Simulation summary

PBEsol gives a slab model of the (100) surface of CrRh$_3$ (about 8 Å thick) a net spin moment of 0.36 Bohr magnetons per atom. HSE06 predicts that an Al$_5$Si(10$\bar{1}$0) slab (P$\bar{6}$2m, #189) (8.4 Å film) (remark: doubtful: it includes the strain energy of another functional's geometry) has a surface formation energy of 1.01 J/m2. r2SCAN+SOC gives a neutral missing selenium atom in Y$_8$NSe$_3$S$_3$ (R$\bar{3}$m, #166) (30-atom cell) a D(E) averaged from about 0.4 eV below to about 0.4 eV above E$_F$ of 0.386 states/eV per atom. HSEsol gives a sheet of Zr3VS8 (R-3m) (1 layer) a net spin moment of 0.08 Bohr magnetons per atom. PBEsol predicts that Ti$_5$Se$_4$ (I4/m, #87) has a formation enthalpy of -1.14 eV per atom. Stillinger-Weber (force field) gives Hg3ZnSe4 (I-42m) a V/N of 26.7 Å3/atom. r2SCAN+rVV10 gives Au$_5$Ag (P4/mmm, #123) a D(E) averaged from about 0.4 eV below to about 0.4 eV above E$_F$ of 0.279 states/eV per atom. PBEsol gives a tungsten dopant on a tantalum site in LiCu$_2$TaSe$_4$ (P$\bar{4}$2m, #111) (1 in 4) a net spin magnetization integrated over the cell of 0.999 μB and a max. atomic spin moment m$_s$ of 0.499 μB. MS2 gives Al$_2$Ga$_3$N$_3$As$_2$ (C2, #5) (remark: doubtful: it includes the strain energy of another functional's geometry) a formation enthalpy of -0.57 eV per atom. optB88-vdW gives a hafnium dopant on an yttrium site (13-fold site) in Y$_6$Co$_2$Zn (Immm, #71) (1 in 24) a D(E) averaged from about 0.4 eV below to about 0.4 eV above E$_F$ of 1.011 states/eV per atom. r2SCAN+SOC gives a neutral silver self-interstitial in Pd$_6$AgBi (P4/mmm, #123) (32-atom cell) a D(E) averaged from about 0.4 eV below to about 0.4 eV above E$_F$ of 0.640 states/eV per atom. HSE06 gives a two-dimensional (2D) nanosheet of Zr$_6$S$_3$Se$_8$Cl (close pair) (remark: doubtful: the k-mesh, or the interpolation on it, may be too coarse) a calculated maximum gap around the Fermi energy of 1.079 eV. r2SCAN+D3(BJ)-ATM gives a gallium dopant on a zinc site in CaAu$_2$AgZn$_2$ (P$\bar{3}$m1, #164) (1 in 12) a D(E) averaged from about 0.4 eV below to about 0.4 eV above E$_F$ of 0.341 states/eV per atom. rVV10 predicts that a two-dimensional (2D) nanosheet of SiBiTe$_3$ (P$\bar{3}$1m, #162) (1 layer) has an electron effective mass m* of 0.12 m_0. PBEsol gives a La$_2$PdO$_2$(1 0 0) slab (I4/mmm, #139) (7.9 Å film) an electron affinity (EA) of 2.48 eV. HISS gives a nitrogen dopant on an arsenic site in ordered AlP$_{0.6}$As$_{0.2}$Sb$_{0.2}$ (R3m, #160) (1 in 4) a calculated HOMO-LUMO gap of 0.045 eV. HSE06 predicts that a neutral missing rubidium atom (12-fold site) in Rb$_3$CoH$_6$ (Fm$\bar{3}$m, #225) (40-atom cell, from the pure elements) (remark: doubtful: it includes the strain energy of another functional's geometry) has a defect formation enthalpy ΔH$_f$ of 2.24 eV. HSE06 predicts that MgCdZnO3 (P-4m2) has a calculated maximum gap around the Fermi energy of 2.268 eV and a calculated HOMO-LUMO gap of 2.268 eV. mBEEF gives V substituting for Ta (8-fold site) in Ta4Al3 (P6/mmm) (1 in 16) (remark: doubtful: it includes the strain energy of another functional's geometry) a substitution energy of -0.05 eV. HSE06 gives HfPd$_2$In (P4/mmm, #123) a D(E) averaged from about 0.4 eV below to about 0.4 eV above E$_F$ of 0.365 states/eV per atom. r2SCAN predicts that the (11-20) surface of KZn4P3 (R-3m) (6.0 Å film) has a surface formation energy of 0.61 J/m2. HISS gives ordered Sn$_{0.4}$Ge$_{0.6}$Se$_{0.4}$Te$_{0.6}$ (R3m, #160) an electron effective mass m* of 0.21 m_0. PBEsol predicts that Ni$_3$PdCu (Cmcm, #63) has a D(E) averaged from about 0.4 eV below to about 0.4 eV above E$_F$ of 1.389 states/eV per atom, a spin polarization near the Fermi level of -53.86 %, a polycrystalline shear modulus in the Voigt-Reuss-Hill approximation of 82.23 GPa, a Hill-averaged Young's modulus of 217.9 GPa, a highest Gamma-point phonon wavenumber of the calculated cell of 275.9 1/cm and a max. atomic spin moment m$_s$ of 0.714 μB. HISS gives a SrZnOTe(1 0 0) slab (Cmc2$_1$, #36) (6.4 Å film) a calculated lowest direct band-gap energy E$_{dir}$ of 3.493 eV. PET-OMat-S (machine-learned potential) predicts that Ba$_3$SnCl$_2$ (Immm, #71) has a V/N of 39.5 Å3/atom. r2SCAN+SOC gives Zn substituting for Sc in YScPd (P31m) (1 in 9) (remark: doubtful: it includes the strain energy of another functional's geometry) a substitution energy of -0.29 eV. BLYP predicts that the (100) surface of LaCoN3 (P-1) (12.1 Å film) has an ionization potential (IP) of 2.41 eV. PBEsol gives a neutral missing rhodium atom in RhCo$_6$Pt (P4/mmm, #123) (32-atom cell) a D(E) averaged from about 0.4 eV below to about 0.4 eV above E$_F$ of 1.253 states/eV per atom, a spin polarization near the Fermi level of -51.49 %, a net spin magnetization integrated over the cell of 45.15 μB and a max. atomic spin moment m$_s$ of 1.814 μB. r2SCAN gives Na2LiMoO3F3 (R3) a formation enthalpy of -2.69 eV per atom. TM predicts that Hf substituting for Ti (site 1 of 2) in SrTi4O8 (R-3m) (1 in 8) (remark: doubtful: it includes the strain energy of another functional's geometry) has a substitution energy of -0.57 eV. r2SCAN gives a neutral Ta vacancy in Ta2WCo9 (P4/mmm) (48-atom cell, from the pure elements) (remark: doubtful: the cells may be in different spin or electronic states, so their differences needn't come from the stated change) a defect formation enthalpy ΔH$_f$ of 2.14 eV. HSEsol gives a beryllium dopant on a platinum site in fluorite-type PtSn$_2$ (Fm$\bar{3}$m, #225) (1 in 8) a D(E) averaged from about 0.4 eV below to about 0.4 eV above E$_F$ of 0.295 states/eV per atom.